Computed values

trigonal K$_{3}$Ti$_{2}$TaO$_{8}$ in #164
functional: r²SCAN
average QTAIM atomic volume of K: 18.9 Å3
average QTAIM atomic volume of Ti: 8.4 Å3
average QTAIM atomic volume of Ta: 9.0 Å3
average QTAIM atomic volume of O: 16.8 Å3

LaPtPO in P4/nmm
functional: r²SCAN
average QTAIM atomic volume of La: 19.5 Å3
average QTAIM atomic volume of Pt: 20.0 Å3
average QTAIM atomic volume of P: 19.1 Å3
average QTAIM atomic volume of O: 13.8 Å3